compound & space group & system & method & frequency below which heat is carried in 100 nm grains (50%) [cm-1] & frequency below which heat is carried in 100 nm grains (90%) [cm-1] \\
\hline
Mg2Ta2O7 & P-1, triclinic & at 600 kelvin & r²SCAN & 76 & 434 \\
BaNiTeO6 & P312, trigonal & at 600 kelvin & r²SCAN+U & 88 & 274 \\
MgFeRhO4 & P4122 & at 600 K & r²SCAN+U & 97 & 202 \\
InV(PO4)2 & C2/m, monoclinic & at 600 kelvin & r²SCAN+U & 96 & 292 \\